First-principles data

With r2SCAN+rVV10, we obtain for a (010) slab of GdAg12Cd11Ga12AsTe35 (Cm, No. 8) a surface energy of 0.34 J m⁻². Calculations on a (0001) slab of HgSbAs (R3m, No. 160) with r2SCAN+D4 yield a surface energy of 0.17 J m⁻². With r2SCAN meta-GGA, we obtain for a (110) slab of HgSi2O4 (F-43m, No. 216) a surface energy of 1.06 J m⁻². With r2SCAN meta-GGA, we obtain for a (10-10) slab of monocalcium aluminate (P63, No. 173) a surface energy of 1.65 J m⁻². With r2SCAN meta-GGA, we obtain for a (111) slab of La6ZnSnN2 (Fm-3m, No. 225) a surface energy of 1.05 J m⁻². With r2SCAN meta-GGA, we obtain for a (110) slab of HgZn2Si3As6 (Pna21, No. 33) a surface energy of 0.60 J m⁻². With r2SCAN+rVV10, we obtain for the (120) surface of MnSn3O8 (Pmmm) (remark: may be polar) a surface energy of 1.85 J m⁻². With r2SCAN+rVV10, we obtain for a (110) slab of AsTe (Fm-3m, No. 225) a surface energy of 0.50 J m⁻².